Calculations on Co$_{2}$Br$_{5}$Cl [Amm2] with rev-vdW-DF2 yield an enthalpy of mixing ΔH$_{mix}$ from the P63/mcm end members CoCl$_{3}$ and CoBr$_{3}$ of 0.118 meV per atom.
Calculations on CoBr$_{2}$Cl [Cmcm] with rev-vdW-DF2 yield an enthalpy of mixing ΔH$_{mix}$ from the P63/mcm end members CoCl$_{3}$ and CoBr$_{3}$ of -1.895 meV per atom.